formula & space group & case & observed & method & remark & result \\
\hline
NiAu5 & - & (100) film, about 13 Å thick ({100} on the underlying tetragonal axes), with Cu for the outermost Au & - & DFT-HSE06 & - & electronic DOS in a window of about ±0.2 eV centered on the Fermi energy 0.320 states/eV per atom \\
Ge3Si3N8 & Cc & - & - & DFT-PBEsol & - & modulus of rigidity (Hill average) 107.5 GPa; E_Hill 273.2 GPa; ν_VRH 0.271; Vickers hardness (empirical model) 16.23 GPa; isotropic aggregate VP 8.940 km/s; aggregate shear-wave velocity VS 5.010 km/s \\
MgNbRuAl & No. 216 & - & - & DFT-PBEsol & without LO-TO splitting & highest-frequency Γ mode without LO–TO splitting 365 cm-1 \\
PtAu8Ag6 & No. 148 & V(Au)⁰ (next to 6 Ag and 7 Au), 30-atom cell & - & vdW-DF2 & - & electronic DOS in a window of about ±0.4 eV centered on the Fermi energy 0.278 states/eV per atom \\
MgHgTe2 & Pmn21 & (100) surface, 4.6 Å film & - & DFT-PBEsol & - & electron affinity χ 3.50 eV \\
Sc6IrO12 & R-3 & - & - & DFT-HSE06 & - & E_form -3.06 eV atom⁻¹ \\
rhombohedral lithium niobate & No. 161 & Te(Nb), 25% Te & undoped LiNbO3 (R3c): band gap 4.0 eV (approximate value) & DD-RSH-CAM & doubtful: the moment doesn't fit the electron count, so bands are partly filled on this k-mesh & calculated largest energy gap near the Fermi level 2.987 eV; calculated E_gap (HOMO-LUMO) 0.000 eV; net spin magnetic moment per cell 0.778 μB; maximum local spin moment 0.199 μB \\
Pt2Pd4GeSi2 & No. 1 & Cu(Pt) (3-fold site), 1 in 6 & - & DFT-PBEsol & - & unit-cell parameter a 3.467 Å; b-axis lattice constant 6.525 Å; c-axis lattice parameter 6.549 Å; mean dopant–neighbour distance over the 3 closest atoms 2.640 Å; atomic volume change ΔΩ/Ω0 -0.647 % \\
ordered Hf0.5Ti0.5Nb0.5Ta0.5C2 & No. 2 & - & - & DFT-HSE06 & doubtful: it includes the strain energy of another functional's geometry & energy relative to the composition-weighted average of HfNbTi2C4 and HfNbTa2C4 in their C2/m forms -15.10 meV/atom \\
Hf4ZrRh & No. 123 & Y(Hf) (12-fold site), 12.5% Y & - & DFT-PBEsol & - & electronic DOS in a window of about ±0.4 eV centered on the Fermi energy 1.108 states/eV per atom \\
Cs2N3Br & No. 127 & V(Cs)⁰, 24-atom cell & - & DFT-r2SCAN & - & net spin magnetic moment per cell 1 μB; maximum local spin moment 0.066 μB \\
Ca2PdAl3 & No. 194 & - & - & PET-OMAD-S (machine-learned potential) & - & modulus of rigidity (Hill average) 45.31 GPa; E_Hill 110.8 GPa; C11 118.9 GPa; C12 36.22 GPa; C13 39.11 GPa; C33 133.9 GPa \\
Zr3Se & No. 82 & (100) surface, 11.0 Å film & - & DFT-HSE06 & doubtful: it includes the strain energy of another functional's geometry & surface energy 1.74 J/m² \\
SrZnOTe & No. 36 & (100) surface, 4.2 Å film & - & DFT-HSE06 & - & calculated lowest direct bandgap 3.138 eV \\
Fe7Co2 & No. 164 & (0001) surface, 21.8 Å film & - & DFT-PBEsol & - & WF 4.05 eV \\
CoPt4Ni & P4/mmm & (110) surface, 3.8 Å film & - & DFT-HSE06 & - & electronic DOS in a window of about ±0.2 eV centered on the Fermi energy 0.446 states/eV per atom; spin polarisation of the electronic states near the Fermi level -30.96 %; maximum local spin moment 2.547 μB \\